Formula; Case; Functional; Remark; Result
thermal ALD cycle Co(CO)3(NO) → purge → Si3H8 → purge for CoSi2 on the Si-terminated (111) surface of CoSi2; doses: 10 Pa for 2 s then 100 Pa for 10 s, with 5 s purges; a mean-field microkinetic model on RPBE//rev-vdW-DF2 (worse than guessing on published processes); "this model missed its lab check; the model has no sink for the precursor's carbon, so any that stays limits growth; saturation is unsure, as dense layers rebuild the surface; no growth of CoSi2; that may be false, as this functional puts deposition too far uphill; not yet steady"; "net Co growth per cycle (400 °C) 0.00 atoms/nm²; net Si growth per cycle (400 °C) 0.028 atoms/nm²"
CoSi thermal ALD (Co(TMEDA)Cl2 → SiH2I2) on Co/Si-terminated CoSi(100); doses: 10 Pa for 2 s then 100 Pa for 10 s, with 5 s purges, tmeda: tetramethylethylenediamine; a mean-field microkinetic model on optB88-vdW//rev-vdW-DF2 (worse than guessing on published processes); "this model missed its lab check; growth from the precursor alone may be false; the precursor already loosens a ligand as it lands; the model has no sink for the precursor's carbon, so any that stays limits growth; some by-products' volatility is assumed; no growth of CoSi; that may be false, as this functional puts deposition too far uphill"; "net Co growth per cycle (100 °C) 0.035 atoms/nm²; net Si growth per cycle (100 °C) 0.069 atoms/nm²"
thermal ALD of cobalt films on Co(0001) from Co(CO)3(NO), with CH3OH as the second reactant; doses: 10 Pa for 2 s then 100 Pa for 10 s, with 5 s purges; a mean-field microkinetic model on RPBE//rev-vdW-DF2 (worse than guessing on published processes); "this model missed its lab check; the model has no sink for the precursor's carbon, so any that stays limits growth; unlimited, CVD-like growth from an endless supply of gas"; net Co growth per cycle (400 °C) 65 atoms/nm²